Pt2Si3 in P63/mmc | rev-vdW-DF2 (remark: has imaginary modes) | ΔHf(298 K), harmonic approximation -0.483 eV/atom
WOF4 in I4 | RPBE//rev-vdW-DF2 (remark: not checked against measurements; has imaginary modes) | formation enthalpy at 298 K in the harmonic approximation, referenced to solid W, O2 gas at 1 bar and F2 gas at 1 bar -2.507 eV/atom
zinc nitride in Ia-3 | optB88-vdW//rev-vdW-DF2 (remark: not checked against measurements) | ΔfH at T = 298 K, harmonic, referenced to Zn(s) + N2(g) at p(N2) = 1 bar 0.001 eV/atom
beta-platinum(II) iodide in P21/c | rev-vdW-DF2 (remark: not checked against measurements) | ΔfH at T = 298 K, harmonic, referenced to Pt(s) + I2(g) at p(I2) = 1 bar -0.367 eV/atom
Nb2C in Pnma | optB88-vdW//rev-vdW-DF2 (remark: not checked against measurements) | ΔHf(298 K), harmonic approximation -0.543 eV/atom
A15 triniobium aluminide in Pm-3n | optB88-vdW//rev-vdW-DF2 | ΔHf(298 K), harmonic approximation -0.172 eV/atom
PtBr3 in R-3 | optB88-vdW//rev-vdW-DF2 (remark: not checked against measurements) | ΔfH at T = 298 K, harmonic, referenced to Pt(s) + Br2(g) at p(Br2) = 1 bar -0.523 eV/atom
Ta3P in P42/nbc | rev-vdW-DF2 (remark: not checked against measurements) | ΔfH at T = 298 K, harmonic, referenced to Ta(s) + black P -0.600 eV/atom
scandium iodide in R-3 | optB88-vdW//rev-vdW-DF2 (remark: not checked against measurements) | ΔfH at T = 298 K, harmonic, referenced to Sc(s) + I2(g) at p(I2) = 1 bar -1.648 eV/atom
trimolybdenum phosphide in I-42m | rev-vdW-DF2 (remark: not checked against measurements) | ΔfH at T = 298 K, harmonic, referenced to Mo(s) + black P -0.352 eV/atom
C49 zirconium disilicide | rev-vdW-DF2 | ΔHf(298 K), harmonic approximation -0.661 eV/atom
AlB2-type TiB2 in P6/mmm | r2SCAN+rVV10//rev-vdW-DF2 (remark: not checked against measurements) | ΔHf(298 K), harmonic approximation -1.141 eV/atom
zirconium diphosphide in Pnma | RPBE//rev-vdW-DF2 (remark: not checked against measurements) | ΔfH at T = 298 K, harmonic, referenced to Zr(s) + black P -0.984 eV/atom
hexagonal niobium diboride | optB88-vdW//rev-vdW-DF2 (remark: not checked against measurements) | ΔHf(298 K), harmonic approximation -0.691 eV/atom
RuAl2 in Fddd | optB88-vdW//rev-vdW-DF2 | ΔHf(298 K), harmonic approximation -0.697 eV/atom
cubic hafnium(IV) nitride | optB88-vdW//rev-vdW-DF2 (remark: not checked against measurements) | ΔfH at T = 298 K, harmonic, referenced to Hf(s) + N2(g) at p(N2) = 1 bar -1.752 eV/atom
CrB-type scandium monosilicide in Cmcm | r2SCAN+rVV10//rev-vdW-DF2 (remark: counts from a magnetic state of an element, which rev-vdW-DF2 finds nonmagnetic) | ΔHf(298 K), harmonic approximation -0.900 eV/atom
C14 TiZn2 in P63/mmc | rev-vdW-DF2 (remark: not checked against measurements) | ΔHf(298 K), harmonic approximation -0.194 eV/atom
vanadium(II) chloride in C2/m | r2SCAN+rVV10//rev-vdW-DF2 (remark: not checked against measurements; open d shells are described poorly without a U) | ΔfH at T = 298 K, harmonic, referenced to V(s) + Cl2(g) at p(Cl2) = 1 bar -1.766 eV/atom
tantalum pentachloride in C2/m | RPBE//rev-vdW-DF2 (remark: not checked against measurements; has imaginary modes) | ΔfH at T = 298 K, harmonic, referenced to Ta(s) + Cl2(g) at p(Cl2) = 1 bar -1.275 eV/atom
PPd3 in Pnma | RPBE//rev-vdW-DF2 (remark: not checked against measurements; counts from a falsely ferromagnetic state of an element) | ΔfH at T = 298 K, harmonic, referenced to Pd(s) + black P -0.486 eV/atom
AlV3 in Pm-3n | r2SCAN+rVV10//rev-vdW-DF2 (remark: has imaginary modes) | ΔHf(298 K), harmonic approximation -0.166 eV/atom
ScZn12 in I4/mmm | r2SCAN+rVV10//rev-vdW-DF2 (remark: not checked against measurements; counts from a magnetic state of an element, which rev-vdW-DF2 finds nonmagnetic) | ΔHf(298 K), harmonic approximation -0.169 eV/atom
PTi2 in P-62m | r2SCAN+rVV10//rev-vdW-DF2 (remark: not checked against measurements) | ΔfH at T = 298 K, harmonic, referenced to Ti(s) + black P -1.186 eV/atom